Formula  Space group  System  Functional  Result
Sr2WTiO6  C2/m  -1.6% uniaxial strain along [100]  r²SCAN-L  density of states within about 0.2 eV of the Fermi level 0.287 states/eV per atom
orthorhombic MgCdZnHgTe4  Pmm2, #25  uniaxial strain ∥ [010]: -1%  DFT-r2SCAN  hole mass (harmonic mean over directions) 0.242 m_e; energy relative to the unstrained cell 0.506 meV/atom; uniaxial stress, positive in tension -0.458 GPa